Calculated properties

[PBEsol ΔSCF on r2SCAN+rVV10 geometries] bare Ge(100) slab with p(2×2) dimer buckling, surface Ge atom (bonded to 3 Ge, and to S of the adsorbate; 0.7 Å below the adsorbate-free surface's top heavy atom) beside intact adsorbed H2S, coverage 0.78 per nm² (remark: its lab check passed, but had no case like this; a 3p hole stands in for the 3d one): core-level Ge 3d5/2 binding energy (from the vacuum level of the adsorbate-free surface, calibrated to one measured line) = 34.15 eV, core-level Ge 3d5/2 binding-energy shift (relative to the substrate's own line) = 0.32 eV
[HSE06 ΔSCF on r2SCAN+rVV10 geometries] clean, dimerized Si₀.₅Ge₀.₅(100) with p(2x2) dimer buckling, surface Ge atom (bonded to 3 Si, and to C of the adsorbate; 0.6 Å below the adsorbate-free surface's top heavy atom) beside intact adsorbed CO2, coverage 0.82 per nm² (remark: one random arrangement of the alloy; a 3p hole stands in for the 3d one): core-level Ge 3d5/2 binding energy (from the vacuum level of the adsorbate-free surface, calibrated to one measured line) = 34.03 eV, core-level Ge 3d5/2 binding-energy shift (relative to the substrate's own line) = 0.09 eV
[r2SCAN ΔSCF on r2SCAN+rVV10 geometries] hydroxylated monoclinic HfO2(-111), with 2.3 terminal OH and 2.3 bridging OH per nm², Ge atom (in Cl3Ge; bonded to 3 Cl, and to 3 O of the surface) of reacted GeCl4 (split into Cl3Ge (on Hf and O) and Cl (on Hf)), coverage 0.76 per nm² (remark: its lab check passed, but had no case like this; a 3p hole stands in for the 3d one; other products may be lower): core-level Ge 3d5/2 binding energy (from the vacuum level of the adsorbate-free surface, calibrated to one measured line) = 36.81 eV
[r2SCAN ΔSCF on r2SCAN+rVV10 geometries] bare Pt(111), Ge atom (in GeH; bonded to H, and to 3 Pt of the surface) of reacted GeH4 (split into GeH (on Pt) and 3 × H (on Pt)), coverage 0.94 per nm² (remark: its lab check passed, but had no case like this; a 3p hole stands in for the 3d one; other products may be lower): core-level Ge 3d5/2 binding energy (from the Fermi level, calibrated to one measured line) = 29.41 eV
[PBEsol ΔSCF on r2SCAN+rVV10 geometries] bare Ta(110), Ge atom (in GeH; bonded to H, and to 4 Ta of the surface) of reacted GeH4 (split into GeH (on Ta) and 3 × H (on Ta)), coverage 0.81 per nm² (remark: its lab check passed, but had no case like this; a 3p hole stands in for the 3d one; other products may be lower): core-level Ge 3d5/2 binding energy (from the Fermi level, calibrated to one measured line) = 28.27 eV
[HSE06 ΔSCF on r2SCAN+rVV10 geometries] pristine β-Si₃N₄(0001), Ge atom (in GeH3; bonded to 3 H, and to N of the surface) of reacted GeH4 (split into GeH3 (on N and Si) and H (on Si)), coverage 0.67 per nm² (remark: its lab check passed, but had no case like this; the surface is metastable, as it has a lower form; a 3p hole stands in for the 3d one; other products may be lower): core-level Ge 3d5/2 binding energy (from the vacuum level of the adsorbate-free surface, calibrated to one measured line) = 37.41 eV